Calculated properties

r2SCAN+rVV10 run on hexagonal Rb₂Na (101̄0) (No. 194) finished: surface energy γ = 0.07 J m-2
r2SCAN run on orthorhombic AcSnGe (1 1 1) (No. 63) finished: surface energy γ = 0.54 J m-2
r2SCAN+rVV10 run on monoclinic GaAl₃N₄ (3 1 3̄) (No. 8) finished: surface energy γ = 2.57 J m-2
r2SCAN run on triclinic Cu₅₅Au₄Si₇ (0 0 1) (No. 2) finished: surface energy γ = 1.11 J m-2
r2SCAN run on Ti2Re (P-3m1), (11-20) surface finished: surface energy γ = 2.52 J m-2
r2SCAN run on Pd2TaGa (Fm-3m), (331) surface (remark: perhaps lowered by a distortion) finished: surface energy γ = 1.63 J m-2
r2SCAN run on tetragonal BiPO₄ (bismuth phosphate) (No. 141), (3 1 0) surface plane finished: surface energy γ = 0.58 J m-2
r2SCAN+rVV10 run on triclinic Sb₃AsS₄Br₃Cl (1 0 0) (No. 1) finished: surface energy γ = 0.20 J m-2
r2SCAN+rVV10 run on tetragonal Y₅Ag₂Sb (1 0 2) (No. 140) finished: surface energy γ = 1.22 J m-2
r2SCAN run on BaAl3 (Cmcm), (100) surface finished: surface energy γ = 0.75 J m-2
r2SCAN run on tetragonal CoNiB (3 1 0) (No. 127) finished: surface energy γ = 2.81 J m-2
r2SCAN run on Mn4FeCo3 (Immm), (101) surface finished: surface energy γ = 2.32 J m-2